Simulation summary

MFM capacitor at V = 0 (film: Pca21 HfO2 (111), both electrodes: Ru (0001)), 6 cation planes thick, hcp Ru strained to fit the film, abrupt single-domain model, polarization counted from cubic fluorite, polarized from bottom to top, with one O vacancy just under cation plane 2 from the bottom (by its place in the cubic fluorite), on a site that is threefold in the bulk, one per 45 Å², neutral cell; RPBE on r2SCAN+rVV10 geometries (remark: not checked against measurements; includes a local reversal of the film's polarization; the defect may be spread over several sites; includes a slide or shear of the stack); defect formation energy of the vacancy (chemical potential from O2 at 0 K, no correction applied): 4.44 eV
a shorted capacitor of polar (Pca21) ZrO2 (111) between Ru(0001) electrodes, 6 cation planes thick, hcp Ru strained to fit the film, abrupt single-domain model, polarization counted from cubic fluorite, polarized from bottom to top, with one O vacancy just under cation plane 6 from the bottom (by its place in the cubic fluorite), on a site that is fourfold in the bulk, one per 46 Å², neutral cell; RPBE on r2SCAN+rVV10 geometries (remark: not checked against measurements; includes a slide or shear of the stack; includes the electrode's rearranging); defect formation energy of the vacancy (chemical potential from O2 at 0 K, no correction applied): 4.46 eV